DFT results

r2SCAN+rVV10 with HSE06 band edges predicts that h-BN monolayer on a Pd(111) electrode has a Schottky barrier to the conduction band of 3.201 eV and a Schottky barrier to the valence band of 2.42 eV. r2SCAN with HSE06 band edges gives Er2Pt deposited on GaAs(001) (remark: this method failed its lab check; 4f levels left out) a Schottky barrier to the conduction band of 0.33 eV and a Schottky barrier to the valence band of 0.89 eV. r2SCAN with HSE06 band edges predicts that ZrIr3 deposited on AlGaN2(0001) (remark: this method failed its lab check) has a Schottky barrier to the conduction band of 2.33 eV and a Schottky barrier to the valence band of 1.86 eV. DFT (r2SCAN) gives substitutional Pd on the Mo site at the MoSi2(110)/Si(001) interface (impurity sheet density 1.12×10¹⁴ cm⁻²) (remark: another sort of site lies lower; a nearly equal site gives another shift; an idealized interface; this method failed its lab check) an n-type Schottky barrier height of 0.65 eV and a p-type SBH of 0.13 eV. r2SCAN with HSE06 band edges gives YRh2 on N-terminated diamond(110) (remark: this method failed its lab check) a Schottky barrier to the conduction band of 2.89 eV and a Schottky barrier to the valence band of 2.41 eV. r2SCAN+rVV10 with HSE06 band edges predicts that the Cd(0001)–GaN(10−10) (wurtzite type) interface has a Schottky barrier to the conduction band of 1.22 eV. r2SCAN with HSE06 band edges predicts that RhO2 on β-Ga2O3(010) (remark: this method failed its lab check) has a Schottky barrier to the conduction band of 1.83 eV and a Schottky barrier to the valence band of 2.36 eV. r2SCAN with hybrid band edges predicts that amorphous Sr0.6La0.4O1.2 on 4H-SiC (remark: a learned potential made the glass; this method failed a lab check: barrier for electrons) has a conduction-edge offset (Sr0.6La0.4O1.2 relative to 4H-SiC) of -0.53 eV. r2SCAN with hybrid band edges gives amorphous Ti0.7Sc0.3O1.85 on In2AsP (remark: a learned potential made the glass; this method failed its lab check) a conduction-edge offset (Ti0.7Sc0.3O1.85 relative to In2AsP) of 1.786 eV and a valence-edge offset (hole barrier) of 2.351 eV. r2SCAN with HSE06 band edges predicts that Y5Sn3 deposited on Si(111) (remark: this method failed its lab check) has a Schottky barrier to the conduction band of 0.37 eV and a Schottky barrier to the valence band of 0.75 eV. r2SCAN+rVV10 with HSE06 band edges predicts that Nb3B2(100)/CsBr(110) (remark: this method failed a lab check: a barrier's change between two metals on one substrate) has a Schottky barrier to the conduction band of 1.30 eV and a Schottky barrier to the valence band of 4.26 eV. r2SCAN with HSE06 band edges gives Ru2Si deposited on Si(110), with Sb segregation (remark: this method failed its lab check) a Schottky barrier to the conduction band of 0.48 eV and a Schottky barrier to the valence band of 0.64 eV. r2SCAN+rVV10 with HSE06 band edges gives ZrSiSe(001)/K3Sb(0001) (remark: this method failed a lab check: a barrier's change between two metals on one substrate) a Schottky barrier to the conduction band of 0.62 eV and a Schottky barrier to the valence band of 0.24 eV. r2SCAN with HSE06 band edges predicts that Ti5Si3 deposited on F-terminated diamond(001) (remark: this method failed its lab check) has a Schottky barrier to the conduction band of 0.62 eV and a Schottky barrier to the valence band of 4.68 eV. r2SCAN with HSE06 band edges gives Ta2B deposited on Ga2AsSb(001) (remark: this method failed its lab check) a Schottky barrier to the conduction band of 0.16 eV and a Schottky barrier to the valence band of 0.26 eV. r2SCAN with hybrid band edges gives a film of B0.6Ba0.4O1.11N0.12 on Si (remark: a learned potential made the glass; this method failed its lab check) a conduction-edge offset (B0.6Ba0.4O1.11N0.12 relative to Si) of 1.797 eV and a valence-edge offset (hole barrier) of 3.60 eV. r2SCAN+rVV10 with HSE06 band edges predicts that the Ru(0001)–B2O3(01−11) (trigonal boria type) interface has a Schottky barrier to the conduction band of 3.47 eV. r2SCAN with HSE06 band edges predicts that VN deposited on ZnSe(001) (remark: this method failed a lab check: a barrier's change between two contacts on one III–V crystal; this method failed a lab check: a barrier's change between two nitrides or other such compounds on Si or Ge) has a Schottky barrier to the conduction band of 1.19 eV and a Schottky barrier to the valence band of 1.10 eV. r2SCAN+rVV10 with HSE06 band edges gives the Ir(001)–YAlO3(100) (orthorhombic perovskite type) interface a Schottky barrier to the conduction band of 3.82 eV. r2SCAN+rVV10 with HSE06 band edges predicts that Pm-3m LuPd(110) on P41212 SiO2(100) (remark: this method failed a lab check: a barrier's change between two metals on one substrate) has a Schottky barrier to the conduction band of 2.57 eV and a Schottky barrier to the valence band of 4.98 eV. r2SCAN with HSE06 band edges gives Nb3Ge deposited on Si(110) a Schottky barrier to the conduction band of 0.47 eV and a Schottky barrier to the valence band of 0.65 eV. r2SCAN with HSE06 band edges gives Tl on InAs(110) (remark: this method failed a lab check: a barrier's change between two contacts on one III–V crystal; this method failed a lab check: a barrier's change between two nitrides or other such compounds on Si or Ge) a Schottky barrier to the conduction band of -0.30 eV and a Schottky barrier to the valence band of 0.55 eV. r2SCAN with HSE06 band edges gives Er deposited on AlAs(001) (remark: this method failed a lab check: a barrier's change between two contacts on one III–V crystal; this method failed a lab check: a barrier's change between two nitrides or other such compounds on Si or Ge; 4f levels left out) a Schottky barrier to the conduction band of 0.25 eV and a Schottky barrier to the valence band of 1.74 eV. r2SCAN+rVV10 with HSE06 band edges gives TaN(10-11) [P-62m]/GdTaO4(001) (remark: this method failed a lab check: a barrier's change between two metals on one substrate; 4f levels left out) a Schottky barrier to the conduction band of 1.22 eV and a Schottky barrier to the valence band of 4.39 eV. r2SCAN with HSE06 band edges gives Mg on InAlAs2(001) (remark: this method failed a lab check: a barrier's change between two contacts on one III–V crystal; this method failed a lab check: a barrier's change between two nitrides or other such compounds on Si or Ge) a Schottky barrier to the conduction band of 0.24 eV and a Schottky barrier to the valence band of 1.12 eV. r2SCAN with HSE06 band edges gives TaRh3 deposited on AlGaAs2(001) (remark: this method failed its lab check) a Schottky barrier to the conduction band of 0.90 eV and a Schottky barrier to the valence band of 0.84 eV. r2SCAN+rVV10 with HSE06 band edges predicts that Nb2AlC(0001)/Ag2ZnSnS4(001) (remark: this method failed a lab check: a barrier's change between two metals on one substrate) has a Schottky barrier to the conduction band of 0.04 eV and a Schottky barrier to the valence band of 1.29 eV. r2SCAN+rVV10 with HSE06 band edges gives the Sn(100)–Y2Si2O7(110) (thortveitite type) interface a Schottky barrier to the conduction band of 2.56 eV. r2SCAN with HSE06 band edges gives TaSi2 on diamond(001) (remark: this method failed its lab check) a Schottky barrier to the conduction band of 4.29 eV and a Schottky barrier to the valence band of 1.01 eV. r2SCAN+rVV10 with HSE06 band edges gives CuAl(001)/NiO(100) (remark: this method failed a lab check: a barrier's change between two metals on one substrate) a Schottky barrier to the conduction band of 1.81 eV and a Schottky barrier to the valence band of 2.82 eV. r2SCAN with hybrid band edges predicts that a film of BScO3 on GaN (remark: a learned potential made the glass; this method failed a lab check: barrier for electrons) has a conduction-edge offset (BScO3 relative to GaN) of 3.042 eV. r2SCAN with hybrid band edges predicts that amorphous Ta0.5Ti0.5O1.64N0.41 on GaN (remark: a learned potential made the glass; this method failed a lab check: barrier for electrons) has a conduction-edge offset (Ta0.5Ti0.5O1.64N0.41 relative to GaN) of 0.455 eV.